First-principles data

Cl3 F1 Pd1 (Cm); PET-MAD-S 1.6 (machine-learned potential); transverse elastic wave velocity in the polycrystal: 1.921 km/s; θ<sub>D</sub> from the mean sound velocity: 234.6 K
Al3 Cu5 (Cmmm); HSE; electronic DOS in a window of about ±0.2 eV centered on the Fermi energy: 0.133 states/eV per atom
Au2 Cu4 Pt1 (I4/mmm); EAM (force field) (remark: doubtful: it relaxed to a cell whose proportions differ from the given one's by over 8%; without LO-TO splitting); highest Γ-point phonon frequency: 238 cm^-1
C1 Sc3 Zn1 (P6<sub>3</sub>/m); r²SCAN; formation energy from the elements: -0.46 eV per atom